Calculated properties

## baddeleyite-type hafnium(IV) oxide, complex formed by a niobium atom occupying a hafnium lattice site and a lanthanum atom occupying a hafnium lattice site (NbHf–LaHf), charge -1, spin 1/2, about C1 symmetry, nucleus: O with 3 Hf at 2.07 to 2.32 Å, 1 Nb at 2.27 Å and 1 O at 2.37 Å, 2.27 Å from the atom with the most spin
DD-PBE0 on HSE06 geometries results
remark: the sign means little, as η is near 1
e²qQ/h for ¹⁷O: 1.32 MHz